Relaxed structures from a DFT study of In on Mg's site in MgZn7Se8 (F-43m)

They can include metastable forms and reference structures, such as a clean host or a free molecule. Learned potentials proposed many of the starting structures, and made any amorphous part.

A periodic cell (InMg3Se32Zn28, charge +1), relaxed in r2SCAN with forces of up to 0.16 eV/Å left:
64
Lattice="0 11.4043 0 -11.4043 0 0 0 0 11.4043" pbc="T T T"
Zn -2.877 2.887 0.036
Zn -8.518 8.53 0.032
In 0 11.396 0.001
Se -4.276 1.434 1.425
Se -7.159 4.248 1.447
Se -1.417 4.297 1.417
Se -9.971 7.133 1.422
Se -7.11 9.988 1.416
Se -9.91 1.491 1.482
Se -4.242 7.165 1.457
Se -1.485 9.917 1.486
Zn -5.699 2.874 2.849
Zn -8.532 5.711 2.848
Zn -2.88 0.036 2.88
Zn -0.035 2.886 2.876
Zn -2.854 5.711 2.853
Zn -11.368 8.523 2.882
Zn -5.696 8.553 2.854
Zn -8.517 11.368 2.878
Se -7.154 1.471 4.229
Se -9.934 4.253 4.226
Se -1.457 7.164 4.242
Se -4.24 9.949 4.24
Se -1.425 1.434 4.275
Se -4.27 4.288 4.27
Se -7.119 7.138 4.271
Se -9.973 9.982 4.276
Zn -11.395 0.013 5.694
Mg -5.696 0.014 5.696
Zn -8.536 2.871 5.687
Zn -2.849 2.875 5.698
Mg -11.393 5.706 5.697
Zn -5.692 5.715 5.692
Zn -8.532 8.559 5.699
Zn -2.854 8.553 5.695
Se -9.963 1.44 7.11
Se -7.116 4.291 7.115
Se -4.271 7.138 7.118
Se -1.416 9.987 7.11
Se -4.228 1.472 7.154
Se -1.448 4.247 7.16
Se -9.935 7.176 7.151
Se -7.156 9.961 7.156
Zn -8.526 0.043 8.526
Zn -11.36 2.883 8.523
Zn -5.688 2.871 8.535
Zn -8.536 5.719 8.536
Zn -2.849 5.711 8.531
Zn -0.032 8.531 8.519
Zn -5.699 8.559 8.531
Zn -2.879 11.367 8.516
Se -1.485 1.495 9.907
Se -4.226 4.252 9.934
Se -7.151 7.175 9.935
Se -9.919 9.929 9.92
Se -7.111 1.441 9.963
Se -9.965 4.296 9.966
Se -1.423 7.133 9.971
Se -4.277 9.981 9.973
Zn -5.694 0.013 11.394
Zn -8.524 2.882 11.361
Zn -11.394 5.715 11.394
Mg -5.697 5.706 11.392
Zn -2.882 8.523 11.368

A periodic cell (InMg3Se32Zn28, charge -1), relaxed in r2SCAN:
64
Lattice="0 11.4043 0 -11.4043 0 0 0 0 11.4043" pbc="T T T"
Zn -2.956 2.882 0.043
Mg -5.666 5.741 0.037
Zn -0.022 5.713 0.022
Zn -8.523 8.45 0.044
Zn -2.743 8.664 0.049
Zn -5.693 11.384 0.023
Zn -8.58 2.826 0.063
Se -1.267 10.139 1.267
Se -1.446 4.266 1.445
Se -4.186 7.219 1.445
Se -7.14 9.96 1.445
Se -4.304 1.418 1.467
Se -7.138 4.269 1.468
Se -9.989 7.102 1.467
Se -9.866 1.539 1.742
Zn -0.05 8.663 2.743
Zn -2.742 11.356 2.743
Zn -2.85 5.732 2.85
Zn -5.672 8.557 2.85
Zn -5.717 2.855 2.881
Zn -8.552 5.689 2.881
Zn -0.044 2.883 2.955
Zn -8.522 11.362 2.955
Se -1.446 7.219 4.187
Se -4.188 9.962 4.187
Se -1.467 1.418 4.304
Se -7.13 1.461 4.294
Se -9.945 4.276 4.294
Se -4.274 4.301 4.274
Se -7.106 7.133 4.272
Se -9.988 9.94 4.304
Zn -8.574 2.832 5.719
Zn -2.881 2.855 5.718
Zn -5.72 5.687 5.719
Mg -0.038 5.74 5.667
Zn -8.552 8.525 5.717
Zn -2.851 8.556 5.672
Mg -5.668 11.368 5.667
Zn -0.023 11.383 5.694
Se -10.002 1.404 7.105
Se -4.294 1.461 7.129
Se -7.142 4.264 7.141
Se -1.468 4.268 7.138
Se -9.945 7.113 7.13
Se -4.273 7.132 7.105
Se -7.14 9.937 7.139
Se -1.447 9.959 7.14
Zn -0.045 8.449 8.522
Zn -2.956 11.362 8.522
Zn -5.719 2.832 8.574
Zn -0.063 2.825 8.581
Zn -8.574 5.687 8.573
Zn -2.881 5.688 8.551
Zn -5.717 8.524 8.551
Zn -8.581 11.343 8.581
Se -1.743 1.538 9.867
Se -4.294 4.276 9.945
Se -7.131 7.113 9.944
Se -9.867 9.662 9.866
Se -7.105 1.404 10.002
Se -10.002 4.301 10.002
Se -1.467 7.102 9.988
Se -4.304 9.939 9.987
In -10.621 0.785 10.621

A periodic cell (InMg3Se32Zn28, atomic moments summing to 0.6 μB), relaxed in r2SCAN:
64
Lattice="0 11.4043 0 -11.4043 0 0 0 0 11.4043" pbc="T T T"
Zn -2.881 2.896 0.021
Zn -8.51 8.524 0.021
Se -4.271 1.439 1.426
Se -1.414 4.294 1.418
Se -9.965 7.133 1.426
Se -7.11 9.99 1.419
Se -9.872 1.532 1.526
Se -7.144 4.259 1.461
Se -4.247 7.156 1.458
Se -1.514 9.889 1.516
Zn -2.839 5.718 2.848
Zn -5.688 8.562 2.848
Zn -2.88 0.03 2.884
Zn -5.685 2.876 2.854
Zn -0.018 2.894 2.884
Zn -8.528 5.717 2.853
Zn -11.373 8.525 2.884
Zn -8.511 11.388 2.885
Se -7.141 1.481 4.241
Se -9.922 4.263 4.242
Se -1.421 1.437 4.276
Se -4.259 4.299 4.267
Se -7.106 7.142 4.268
Se -1.451 7.159 4.252
Se -9.966 9.982 4.276
Se -4.246 9.95 4.252
Zn -11.388 0.015 5.694
Mg -5.697 0.015 5.698
Zn -8.531 2.873 5.697
Zn -2.845 2.875 5.692
Mg -11.387 5.708 5.698
Zn -5.685 5.718 5.692
Zn -8.529 8.558 5.691
Zn -2.84 8.562 5.695
Se -9.959 1.442 7.114
Se -4.24 1.48 7.141
Se -7.109 4.294 7.114
Se -1.453 4.262 7.146
Se -4.259 7.141 7.111
Se -9.922 7.162 7.141
Se -7.141 9.947 7.147
Se -1.411 9.989 7.114
Zn -8.514 0.028 8.52
Zn -11.371 2.888 8.518
Zn -5.69 2.872 8.536
Zn -8.53 5.712 8.536
Zn -2.843 5.718 8.533
Zn -0.014 8.52 8.511
Zn -5.684 8.556 8.534
Zn -2.881 11.385 8.51
Se -1.523 1.531 9.874
Se -4.239 4.267 9.927
Se -7.138 7.166 9.928
Se -9.873 9.881 9.876
Se -7.109 1.441 9.965
Se -9.96 4.293 9.965
Se -1.417 7.132 9.971
Se -4.27 9.983 9.97
In -11.393 0.008 11.398
Zn -5.688 0.014 11.396
Zn -8.515 2.888 11.377
Zn -11.387 5.714 11.396
Mg -5.697 5.708 11.394
Zn -2.88 8.521 11.376

A periodic cell (InMg3Se32Zn28, charge -1), relaxed in r2SCAN with forces of up to 0.11 eV/Å left:
64
Lattice="0 11.4043 0 -11.4043 0 0 0 0 11.4043" pbc="T T T"
Zn -2.842 2.93 0.037
Mg -5.678 5.673 0.006
Zn -8.426 8.506 0.032
Zn -2.773 8.586 0.016
Zn -8.598 2.748 0.059
Se -10.06 1.283 1.278
Se -4.236 1.419 1.41
Se -7.149 4.202 1.437
Se -1.369 4.283 1.448
Se -9.926 7.113 1.416
Se -4.2 7.152 1.428
Se -7.07 9.98 1.442
Se -1.442 9.907 1.691
Zn -8.61 0.049 2.744
Zn -11.298 2.734 2.74
Zn -5.676 2.831 2.827
Zn -8.517 5.667 2.835
Zn -2.816 5.694 2.835
Zn -5.661 8.535 2.834
Zn -2.838 0.035 2.916
Zn -11.313 8.513 2.916
Se -7.162 1.445 4.184
Se -9.91 4.186 4.184
Se -4.251 4.268 4.246
Se -7.084 7.101 4.248
Se -1.423 7.122 4.242
Se -4.236 9.931 4.24
Se -1.376 1.456 4.278
Se -9.899 9.979 4.279
Mg -5.692 0.011 5.649
Mg -11.343 5.66 5.644
Zn -8.52 2.833 5.671
Zn -2.814 2.862 5.679
Zn -5.662 5.691 5.687
Zn -8.496 8.538 5.675
Zn -2.815 8.544 5.663
Zn -11.371 11.389 5.669
Se -9.933 1.417 7.112
Se -4.226 1.46 7.111
Se -7.091 4.261 7.093
Se -1.419 4.26 7.11
Se -9.886 7.115 7.109
Se -4.231 7.117 7.107
Se -7.095 9.93 7.107
Se -1.386 9.959 7.065
Zn -8.446 0.02 8.514
Zn -2.815 0.034 8.536
Zn -5.668 2.844 8.534
Zn -11.335 2.902 8.514
Zn -8.509 5.674 8.542
Zn -2.814 5.669 8.539
Zn -11.308 8.523 8.536
Zn -5.677 8.537 8.532
Se -1.496 1.69 9.877
Se -4.239 4.255 9.926
Se -7.094 7.112 9.923
Se -9.667 9.857 9.875
Se -4.288 9.976 9.949
Se -7.078 1.449 9.971
Se -9.906 4.266 9.974
Se -1.373 7.061 9.955
In -0.816 10.534 10.517
Zn -11.36 5.663 11.387
Zn -5.687 11.389 11.378

A periodic cell (InMg7Se64Zn56, charge +1), relaxed in r2SCAN:
128
Lattice="-11.4043 0 11.4043 0 11.4043 11.4043 -11.4043 11.4043 0" pbc="T T T"
In -0.003 0.001 0.003
Zn -2.886 2.882 0.04
Mg -5.703 5.698 0.007
Zn -8.523 8.519 0.041
Zn -2.883 0.035 2.884
Zn -5.715 2.859 2.864
Zn -0.039 2.881 2.886
Zn -8.544 5.689 2.864
Zn -2.863 5.712 2.863
Zn -11.366 8.518 2.887
Zn -5.691 8.54 2.864
Zn -8.521 11.361 2.888
Se -4.278 4.273 4.279
Se -7.128 7.122 4.28
Se -9.978 9.972 4.29
Se -12.832 12.826 4.288
Zn -8.547 2.857 5.696
Zn -2.863 2.859 5.715
Mg -11.401 5.697 5.705
Zn -5.705 5.698 5.706
Mg -0.005 5.697 5.705
Zn -8.544 8.54 5.717
Zn -2.863 8.54 5.692
Zn -14.254 8.555 5.712
Mg -17.108 11.403 5.705
Zn -11.406 11.402 5.723
Mg -5.703 11.395 5.704
Zn -8.558 14.251 5.713
Se -7.13 4.271 7.132
Se -4.279 7.123 7.129
Se -12.833 9.974 7.135
Se -9.98 12.827 7.135
Se -9.95 7.156 7.164
Se -7.163 9.944 7.164
Se -15.65 12.858 7.163
Se -12.864 15.643 7.164
Zn -8.526 0.033 8.526
Zn -11.369 2.88 8.524
Zn -5.695 2.857 8.547
Zn -8.547 5.709 8.548
Zn -2.863 5.69 8.545
Zn -5.716 8.54 8.545
Zn -0.04 8.52 8.524
Zn -2.888 11.361 8.521
Zn -14.255 5.709 8.558
Zn -17.103 8.555 8.559
Zn -11.402 8.554 8.557
Zn -14.255 11.408 8.558
Zn -8.558 11.399 8.558
Zn -11.411 14.252 8.558
Zn -5.713 14.251 8.558
Zn -8.559 17.099 8.559
Se -9.946 9.942 9.947
Se -12.864 12.859 9.949
Se -15.649 15.643 9.949
Se -9.981 4.279 9.983
Se -12.832 7.128 9.98
Se -7.163 7.156 9.951
Se -15.679 9.975 9.98
Se -4.288 9.972 9.98
Se -18.527 12.824 9.982
Se -7.133 12.827 9.981
Se -9.98 15.674 9.981
Se -12.833 18.519 9.98
Zn -8.525 2.879 11.37
Zn -11.408 5.719 11.408
Zn -2.885 8.519 11.368
Zn -14.255 8.556 11.41
Zn -8.557 8.554 11.403
Zn -17.091 11.401 11.408
Mg -11.405 11.4 11.406
Zn -5.723 11.402 11.407
Zn -14.254 14.252 11.402
Zn -8.558 14.252 11.411
Mg -17.108 17.101 11.403
Zn -11.406 17.088 11.407
Se -12.833 4.279 12.834
Se -9.979 7.128 12.833
Se -18.525 9.971 12.835
Se -7.134 9.974 12.834
Se -15.679 12.827 12.833
Se -4.287 12.826 12.834
Se -12.833 15.673 12.833
Se -9.978 18.518 12.835
Se -15.648 7.158 12.862
Se -12.865 9.943 12.865
Se -21.32 12.885 12.9
Se -9.947 12.86 12.864
Se -18.57 15.642 12.869
Se -7.163 15.643 12.864
Se -15.648 18.563 12.867
Se -12.89 21.314 12.893
Zn -8.557 5.709 14.255
Zn -11.409 8.555 14.255
Zn -5.712 8.555 14.255
Zn -14.254 11.4 14.254
Zn -8.557 11.408 14.256
Zn -17.101 14.251 14.255
Zn -11.402 14.252 14.254
Zn -14.254 17.098 14.255
Se -12.861 7.158 15.65
Se -15.647 9.944 15.648
Se -21.348 15.642 15.649
Se -9.948 15.643 15.65
Se -15.647 21.344 15.648
Se -9.979 9.975 15.68
Se -12.832 12.828 15.68
Se -18.567 12.862 15.65
Se -7.162 12.857 15.652
Se -15.682 15.677 15.682
Se -18.535 18.53 15.683
Se -12.866 18.562 15.65
Zn -8.559 8.555 17.103
Zn -11.408 11.401 17.091
Zn -14.255 14.252 17.101
Zn -17.109 17.105 17.109
Se -12.834 9.972 18.526
Se -9.981 12.824 18.527
Se -18.536 15.677 18.536
Se -15.683 18.53 18.536
Se -15.649 12.863 18.568
Se -12.869 15.642 18.57
Se -21.351 18.563 18.568
Se -18.569 21.345 18.57
Se -12.899 12.888 21.319
Se -15.648 15.643 21.348
Se -21.326 21.315 21.328
Se -18.567 18.563 21.352

A periodic cell (InMg3Se32Zn28, charge +1), relaxed in HSE06:
64
Lattice="0 11.4043 0 -11.4043 0 0 0 0 11.4043" pbc="T T T"
In -0.001 0 0.001
Zn -2.873 2.887 0.03
Zn -8.519 8.532 0.03
Se -4.275 1.435 1.418
Se -7.151 4.255 1.447
Se -1.418 4.292 1.418
Se -9.971 7.131 1.418
Se -7.114 9.988 1.418
Se -9.912 1.493 1.472
Se -4.24 7.165 1.453
Se -1.484 9.922 1.484
Zn -5.699 2.865 2.849
Zn -8.541 5.708 2.849
Zn -2.879 0.044 2.879
Zn -0.03 2.887 2.873
Zn -2.851 5.707 2.851
Zn -11.362 8.526 2.88
Zn -5.699 8.555 2.851
Zn -8.519 11.375 2.873
Se -7.155 1.468 4.234
Se -9.938 4.251 4.234
Se -1.454 7.165 4.24
Se -4.24 9.952 4.24
Se -1.418 1.435 4.275
Se -4.27 4.284 4.269
Se -7.122 7.137 4.269
Se -9.971 9.988 4.275
Zn -11.398 0.009 5.697
Mg -5.694 0.016 5.694
Zn -8.541 2.865 5.694
Zn -2.849 2.865 5.698
Mg -11.39 5.711 5.694
Zn -5.696 5.71 5.696
Zn -8.541 8.557 5.699
Zn -2.851 8.555 5.698
Se -9.969 1.437 7.112
Se -7.119 4.287 7.119
Se -4.27 7.137 7.122
Se -1.418 9.988 7.113
Se -4.235 1.468 7.154
Se -1.447 4.255 7.151
Se -9.938 7.171 7.154
Se -7.151 9.959 7.151
Zn -8.518 0.047 8.518
Zn -11.361 2.888 8.518
Zn -5.695 2.865 8.54
Zn -8.541 5.711 8.541
Zn -2.849 5.708 8.541
Zn -0.03 8.532 8.518
Zn -5.699 8.557 8.541
Zn -2.874 11.375 8.519
Se -1.472 1.494 9.911
Se -4.235 4.251 9.937
Se -7.154 7.171 9.938
Se -9.912 9.934 9.911
Se -7.112 1.437 9.969
Se -9.969 4.294 9.969
Se -1.418 7.131 9.971
Se -4.275 9.988 9.971
Zn -5.697 0.009 11.398
Zn -8.518 2.888 11.36
Zn -11.398 5.709 11.397
Mg -5.694 5.711 11.39
Zn -2.88 8.526 11.363

A periodic cell (InMg3Se32Zn28, net moment 1 μB), relaxed in HSE06 with forces of up to 0.12 eV/Å left:
64
Lattice="0 11.4043 0 -11.4043 0 0 0 0 11.4043" pbc="T T T"
Zn -2.881 2.902 0.001
Zn -8.501 8.521 0.001
Se -4.268 1.44 1.42
Se -1.415 4.29 1.42
Se -9.962 7.135 1.42
Se -7.113 9.988 1.42
Se -7.126 4.277 1.456
Se -4.244 7.159 1.456
Se -1.519 9.884 1.525
Se -9.83 1.572 1.582
Zn -5.691 2.863 2.85
Zn -8.539 5.711 2.85
Zn -2.842 5.709 2.845
Zn -5.694 8.562 2.845
Zn -8.501 0.003 2.886
Zn -2.864 0.019 2.87
Zn -11.399 2.901 2.886
Zn -11.384 8.538 2.87
Se -1.452 7.158 4.249
Se -4.245 9.951 4.249
Se -1.415 1.44 4.274
Se -7.126 1.481 4.262
Se -9.922 4.277 4.263
Se -4.263 4.291 4.269
Se -7.112 7.139 4.268
Se -9.962 9.988 4.274
Zn -11.394 0.009 5.699
Mg -5.685 0.013 5.69
Zn -8.543 2.86 5.706
Zn -2.845 2.863 5.697
Mg -11.39 5.717 5.69
Zn -5.693 5.71 5.697
Zn -8.539 8.558 5.697
Zn -2.841 8.562 5.698
Se -9.968 1.435 7.125
Se -4.257 1.48 7.132
Se -7.116 4.287 7.122
Se -1.451 4.277 7.131
Se -9.923 7.145 7.132
Se -4.264 7.139 7.117
Se -7.125 9.952 7.131
Se -1.415 9.988 7.118
Zn -8.518 0.006 8.523
Zn -2.881 0.003 8.508
Zn -11.397 2.885 8.524
Zn -5.701 2.859 8.548
Zn -8.543 5.702 8.548
Zn -2.845 5.711 8.545
Zn -11.4 8.522 8.508
Zn -5.692 8.558 8.545
Se -1.579 1.574 9.835
Se -9.829 9.825 9.835
Se -4.257 4.276 9.927
Se -7.126 7.145 9.927
Se -7.12 1.435 9.973
Se -9.968 4.283 9.973
Se -1.415 7.134 9.967
Se -4.269 9.987 9.968
In -11.364 0.038 11.367
Zn -5.694 0.009 11.399
Zn -8.518 2.884 11.402
Zn -11.394 5.708 11.399
Mg -5.685 5.717 11.395
Zn -2.864 8.539 11.389

A periodic cell (InMg3Se32Zn28, charge -1), relaxed in HSE06 with forces of up to 0.11 eV/Å left:
64
Lattice="0 11.4043 0 -11.4043 0 0 0 0 11.4043" pbc="T T T"
Zn -2.955 2.882 0.045
Mg -5.67 5.735 0.035
Zn -0.01 5.704 0.01
Zn -8.525 8.452 0.044
Zn -5.702 11.397 0.009
Zn -8.57 2.835 0.071
Zn -2.737 8.669 0.067
Se -1.239 10.167 1.239
Se -1.441 4.268 1.441
Se -4.199 7.207 1.442
Se -7.137 9.965 1.44
Se -4.296 1.404 1.467
Se -7.128 4.278 1.473
Se -10.002 7.11 1.467
Se -9.876 1.53 1.726
Zn -0.067 8.669 2.737
Zn -2.737 11.339 2.737
Zn -5.711 2.85 2.874
Zn -8.556 5.695 2.874
Zn -2.853 5.725 2.852
Zn -5.682 8.553 2.853
Zn -0.044 2.882 2.953
Zn -8.524 11.361 2.953
Se -1.442 7.207 4.199
Se -4.199 9.963 4.199
Se -1.466 1.404 4.296
Se -7.127 1.462 4.297
Se -9.945 4.279 4.297
Se -4.276 4.293 4.276
Se -7.113 7.13 4.277
Se -10.003 9.94 4.295
Zn -8.576 2.83 5.724
Zn -2.873 2.85 5.71
Zn -5.716 5.689 5.716
Mg -0.036 5.734 5.67
Zn -8.557 8.533 5.711
Zn -2.853 8.553 5.681
Mg -5.671 11.371 5.67
Zn -0.01 11.397 5.703
Se -9.996 1.409 7.134
Se -4.298 1.462 7.126
Se -7.141 4.265 7.141
Se -1.474 4.277 7.129
Se -9.945 7.107 7.125
Se -4.277 7.13 7.112
Se -7.128 9.933 7.128
Se -1.441 9.965 7.137
Zn -0.044 8.452 8.524
Zn -2.955 11.361 8.524
Zn -5.724 2.83 8.576
Zn -0.071 2.834 8.572
Zn -8.576 5.682 8.576
Zn -2.874 5.695 8.555
Zn -5.711 8.532 8.556
Zn -8.572 11.334 8.572
Se -1.727 1.528 9.877
Se -4.298 4.279 9.944
Se -7.126 7.107 9.945
Se -9.879 9.681 9.879
Se -7.134 1.409 9.996
Se -9.997 4.273 9.997
Se -1.467 7.11 10.001
Se -4.296 9.939 10.002
In -10.622 0.783 10.623

A periodic cell (InMg3Se32Zn28, charge +1), relaxed in DD-RSH-CAM with forces of up to 0.24 eV/Å left:
64
Lattice="0 11.4043 0 -11.4043 0 0 0 0 11.4043" pbc="T T T"
In -0.004 0.006 0.001
Zn -2.872 2.888 0.025
Zn -8.516 8.531 0.029
Se -4.274 1.437 1.414
Se -7.139 4.265 1.439
Se -1.418 4.288 1.417
Se -9.971 7.13 1.416
Se -4.248 7.155 1.448
Se -7.116 9.989 1.419
Se -9.923 1.487 1.462
Se -1.486 9.924 1.485
Zn -5.699 2.863 2.848
Zn -8.542 5.705 2.847
Zn -2.85 5.706 2.85
Zn -5.697 8.555 2.849
Zn -2.882 0.046 2.882
Zn -0.027 2.888 2.873
Zn -11.363 8.524 2.881
Zn -8.52 11.381 2.872
Se -7.148 1.461 4.244
Se -9.945 4.258 4.246
Se -1.448 7.155 4.248
Se -4.249 9.959 4.249
Se -1.415 1.437 4.274
Se -4.269 4.282 4.269
Se -7.125 7.137 4.267
Se -9.97 9.991 4.274
Zn -11.397 0.01 5.698
Mg -5.695 0.018 5.694
Zn -8.54 2.865 5.695
Zn -2.848 2.863 5.7
Mg -11.387 5.713 5.694
Zn -5.695 5.711 5.695
Zn -8.543 8.558 5.7
Zn -2.849 8.555 5.697
Se -9.973 1.439 7.114
Se -4.246 1.46 7.146
Se -7.119 4.286 7.119
Se -1.439 4.266 7.138
Se -4.267 7.137 7.124
Se -7.143 9.965 7.143
Se -1.42 9.99 7.116
Se -9.943 7.162 7.151
Zn -8.514 0.05 8.514
Zn -11.366 2.888 8.519
Zn -5.695 2.865 8.54
Zn -8.541 5.709 8.541
Zn -2.848 5.705 8.542
Zn -0.03 8.531 8.515
Zn -5.699 8.558 8.543
Zn -2.872 11.382 8.52
Se -1.459 1.483 9.926
Se -4.247 4.259 9.945
Se -7.15 7.163 9.942
Se -9.91 9.936 9.909
Se -7.113 1.438 9.972
Se -9.971 4.29 9.969
Se -1.417 7.13 9.971
Se -4.273 9.991 9.97
Zn -5.698 0.01 11.397
Zn -8.518 2.889 11.364
Zn -11.397 5.706 11.397
Mg -5.695 5.713 11.387
Zn -2.882 8.524 11.363

A periodic cell (InMg3Se32Zn28, net moment 1 μB), relaxed in DD-RSH-CAM with forces of up to 0.11 eV/Å left:
64
Lattice="0 11.4043 0 -11.4043 0 0 0 0 11.4043" pbc="T T T"
Zn -2.887 2.902 0.005
Zn -8.501 8.516 0.004
Se -4.27 1.437 1.424
Se -1.413 4.289 1.419
Se -9.966 7.134 1.424
Se -7.114 9.989 1.419
Se -7.122 4.281 1.451
Se -4.25 7.153 1.452
Se -1.51 9.892 1.515
Se -9.833 1.57 1.586
Zn -5.69 2.867 2.85
Zn -8.537 5.713 2.849
Zn -2.84 5.712 2.845
Zn -5.692 8.563 2.845
Zn -8.502 -0.001 2.891
Zn -2.864 0.016 2.87
Zn 0.001 2.901 2.891
Zn -11.386 8.539 2.869
Se -1.418 1.437 4.275
Se -7.12 1.475 4.266
Se -9.927 4.284 4.266
Se -4.262 4.294 4.269
Se -7.11 7.14 4.269
Se -1.446 7.153 4.256
Se -9.966 9.984 4.275
Se -4.25 9.956 4.255
Zn -11.392 0.01 5.697
Mg -5.686 0.01 5.69
Zn -8.543 2.86 5.704
Zn -2.844 2.866 5.696
Mg -11.392 5.717 5.69
Zn -5.691 5.712 5.696
Zn -8.536 8.559 5.696
Zn -2.84 8.563 5.697
Se -9.968 1.434 7.127
Se -4.262 1.474 7.124
Se -7.116 4.288 7.121
Se -1.444 4.282 7.126
Se -9.928 7.141 7.123
Se -4.263 7.139 7.114
Se -7.121 9.958 7.126
Se -1.412 9.989 7.119
Zn -8.518 0.004 8.523
Zn -11.397 2.885 8.523
Zn -5.699 2.86 8.547
Zn -8.543 5.705 8.547
Zn -2.843 5.713 8.541
Zn -11.403 8.516 8.507
Zn -5.69 8.558 8.541
Zn -2.886 11.403 8.506
Se -1.582 1.572 9.837
Se -9.832 9.821 9.838
Se -4.262 4.284 9.933
Se -7.119 7.141 9.933
Se -7.122 1.433 9.974
Se -9.969 4.281 9.974
Se -1.417 7.133 9.971
Se -4.27 9.984 9.971
In -11.358 0.043 11.362
Zn -5.692 0.01 11.398
Zn -8.518 2.884 11.403
Zn -11.392 5.711 11.398
Mg -5.686 5.717 11.398
Zn -2.864 8.539 11.391

A periodic cell (InMg3Se32Zn28, charge -1), relaxed in DD-RSH-CAM:
64
Lattice="0 11.4043 0 -11.4043 0 0 0 0 11.4043" pbc="T T T"
Zn -2.958 2.883 0.049
Mg -5.668 5.737 0.035
Zn -0.01 5.708 0.01
Zn -8.523 8.448 0.049
Zn -5.698 11.396 0.01
Zn -8.572 2.834 0.065
Zn -2.731 8.675 0.07
Se -1.221 10.186 1.221
Se -1.441 4.268 1.44
Se -4.202 7.205 1.435
Se -7.138 9.965 1.44
Se -4.297 1.402 1.475
Se -7.123 4.283 1.463
Se -10.004 7.109 1.474
Se -9.877 1.528 1.729
Zn -0.07 8.675 2.731
Zn -2.731 11.336 2.732
Zn -5.713 2.852 2.874
Zn -8.554 5.693 2.874
Zn -2.852 5.726 2.851
Zn -5.68 8.554 2.852
Zn -0.049 2.883 2.957
Zn -8.523 11.356 2.956
Se -1.435 7.204 4.202
Se -4.202 9.971 4.202
Se -1.473 1.402 4.296
Se -7.122 1.454 4.301
Se -9.952 4.284 4.301
Se -4.275 4.294 4.275
Se -7.112 7.13 4.276
Se -10.005 9.932 4.296
Zn -8.577 2.83 5.721
Zn -2.874 2.853 5.713
Zn -5.718 5.688 5.717
Mg -0.035 5.736 5.668
Zn -8.554 8.532 5.713
Zn -2.852 8.554 5.679
Mg -5.669 11.372 5.668
Zn -0.011 11.396 5.699
Se -9.997 1.408 7.129
Se -4.302 1.455 7.121
Se -7.143 4.263 7.143
Se -1.463 4.282 7.124
Se -9.953 7.103 7.12
Se -4.277 7.13 7.111
Se -7.123 9.944 7.123
Se -1.441 9.965 7.138
Zn -0.049 8.448 8.523
Zn -2.958 11.356 8.523
Zn -5.721 2.829 8.576
Zn -0.065 2.832 8.573
Zn -8.577 5.685 8.576
Zn -2.874 5.693 8.553
Zn -5.713 8.532 8.554
Zn -8.573 11.34 8.573
Se -1.731 1.527 9.878
Se -9.88 9.677 9.88
Se -7.129 1.408 9.997
Se -9.998 4.277 9.998
Se -4.302 4.285 9.951
Se -7.121 7.103 9.952
Se -1.474 7.109 10.004
Se -4.297 9.931 10.005
In -10.635 0.771 10.635
